Formula	Space group	System	Method	Remark	Result	experiment
Sc₂TiSiO₇	Cm	-	rev-vdW-DF2+U	-	electron effective mass m* 2.54 m₀	-
Hf₄AgZnAl₆	C2/m	-	DFT-PBEsol	-	formation energy -0.4 eV atom⁻¹	-
CdZn₅Se₅Te	Cm	neutral zinc-site vacancy (V_{Zn}) (site 3 of 5), 36-atom supercell, elemental reference states	DFT (LDA)	doubtful: it includes the strain energy of another functional's geometry	E_form 3.1 eV	-
(112̄0) Sn₂SiGe₃ surface	P3m1	H-passivated thin film, t = 8.4 Å	DFT-PBE	-	VBM depth below vacuum 4.5 eV	-
(110) zinc-blende Si₀.₅Ge₀.₅ surface	-	H-passivated thin film, t = 7.9 Å	HSE06@PBE	-	VBM depth below vacuum 4.9 eV	-
MgAl3B8	P6/mmm	-	DFT-PBE	-	formation energy -0.1 eV atom⁻¹	-
TiTa₂Si₆	C222	-	DFT-PBE	-	calculated band gap Eg 0.0 eV	-
TaNb3Mo2	P-3m1	-	DFT (LDA)	doubtful: it includes the strain energy of another functional's geometry	energy relative to the composition-weighted average of TaNb and NbMo in their Pm3̄m forms 5.491 meV atom⁻¹	-
NiCu	-	film, in (101) orientation,, ~8 Å thick ({111} of the parent cubic lattice), outermost Cu replaced by Ag	DFT (LDA)	-	workfunction 5.1 eV	-
(112̄0) In₂GaN₃ surface	P3m1	6.8 Å thin film	DFT-PBEsol	-	average nearest-neighbour interatomic distance 1.991 Å; vertical distance between the film's topmost and bottommost nuclei 5.457 Å; minimum interatomic distance 1.853 Å	-
(100) ordered W₀.₅Mo₀.₅N surface	Imm2	5.7 Å thin film	DFT-PBEsol	-	workfunction 4.5 eV	-
zinc blende ZnS	F-43m	neutral S vacancy, 32-atom cell, S-rich	DFT-PBEsol	doubtful: it includes the strain energy of another functional's geometry	E_form 3.3 eV	-
(112̄0) CuInSe₂ surface	R3m	4.1 Å thin film	DFT-PBEsol	-	average nearest-neighbour interatomic distance 2.422 Å; vertical distance between the film's topmost and bottommost nuclei 2.708 Å; minimum interatomic distance 2.318 Å	-
Ta₂W₄CN₅	Cm	-	DFT (r2SCAN)	-	mean nearest-neighbour (NN) distance of nitrogen for a coordination number of 6 2.207 Å; mean nearest-neighbour (NN) distance of carbon for a coordination number of 6 2.210 Å	-
orthorhombic Ba₂LaCu₃O₇	-	neutral oxygen-site vacancy (V_{O}) (site 4 of 4), calculated in a cell of 26 atoms	DFT-PBE	-	avg. 1NN radial relaxation around the defect (+ outward, − inward) 0.117 Å; displacement d_max of the most displaced host atom 0.172 Å	-
CdIn2O4	I41/amd	Al substituting for Cd, 1 in 4	DFT-PBEsol	doubtful	ΔE_sub -3.0 eV	-
In3Ga3P5As	Cm	-	DFT (r2SCAN)	doubtful: it includes the strain energy of another functional's geometry	formation energy -0.4 eV atom⁻¹	-
Nb₂Si₃C₅	Cm	neutral silicon-site vacancy (V_{Si}) (site 1 of 2), 30-atom supercell, elemental reference states	PET-OMat-S (machine-learned potential)	-	E_form 3.2 eV	-
(112̄0) ordered SnSe₀.₅Te₀.₅ surface	R3̄m	6.5 Å thin film	PBE+SOC	doubtful: it includes the strain energy of another functional's geometry	surface energy σ 0.4 J/m^2	-
epsilon-Ag3Sn	Pmmn	(100) surface, 7.2 Å film	DFT-PBE	-	workfunction 4.3 eV	-
Tl2SnCl6	I4/mmm	-	DFT-PBEsol	doubtful	hole conductivity effective mass (directional harmonic mean) 1.454 m₀	-
2H-MoTe₂	P6₃/mmc	two-dimensional (2D) nanosheet, 3 monolayers	HSE06@PBE	-	calculated band gap Eg 1.3 eV	MoTe2 (P63/mmc): optical gap 1.1 eV (monolayer, direct)
Hf4Ni4AlSn	P4/m	-	DFT-PBE	-	formation energy -0.6 eV atom⁻¹	-
ScInGa2O6	Cm	-	DFT-PBEsol	-	cell volume per atom 12 Å³ per atom	-